Simulation summary

A thallium substitutional on indium (TlIn) in tetragonal Mg9InSn2 [No. 123] (site fraction 1/4) was studied in r²SCAN, where its substitutional energy equals 0.24 eV. Within HSE06, a lead substitutional on gallium (PbGa) in cubic UGa3 [No. 221] (site fraction 1/24) is found to have a substitutional energy of 0.79 eV. Within PET-OMat-S (machine-learned potential), a neutral cobalt vacancy defect (VCo) (site 3 of 3) in orthorhombic MoCo5PtAl [No. 38] (32-site supercell, all Δμ = 0 relative to the elemental phases) is found to have a formation energy of 1.57 eV. A fluorine substitutional on oxygen (FO) (site 2 of 3) in orthorhombic Sr3Cu2O5 [No. 71] (site fraction 1/25) was studied in r²SCAN, where its a equals 3.476 Å, its b equals 3.907 Å, its unit-cell parameter c equals 20.65 Å and its relative change in mean atomic volume equals 0.551 %.